Calculated properties

crystal	case	functional	remark	shortest axis of the pseudocubic unit cell [Å]	second-longest pseudocubic lattice parameter [Å]	longest pseudocubic lattice constant [Å]
ZrO2 + 12.5 at.% Al (cation basis), orthorhombic Pbca, antipolar, with 3.12% of O sites empty to balance the dopant charge	0 GPa, Zr28Al4O62 quasirandom supercell, single configuration	PBEsol	not checked against measurements	5.006	5.052	5.169
P21/c HfO2 with 6.25% of the cations replaced by Ti	polar-phase (111) in-plane lattice, ε∥ = -1%, this phase in its lowest-energy epitaxial orientation, single quasirandom Hf30Ti2O64 supercell	PBEsol	not checked against measurements; the monoclinic phase is strongly distorted	5.021	5.133	5.353
P21/c monoclinic phase of Hf0.75Zr0.25O2 with Sr dopants at 3.12% of cation sites and charge-neutralizing O vacancies at 1.56% of sites	0 GPa, Hf23Zr8SrO63 quasirandom supercell, single configuration	LDA	not checked against measurements	5.069	5.164	5.234
monoclinic (P21/c) ZrO2 with Sc on 6.25% of the cation sites and compensating vacancies on 1.56% of the O sites	clamped to the polar phase's (001) plane at +2% biaxial strain, in its own lowest orientation, one quasi-random Zr30Sc2O63 cell	r2SCAN	not checked against measurements	5.167	5.172	5.382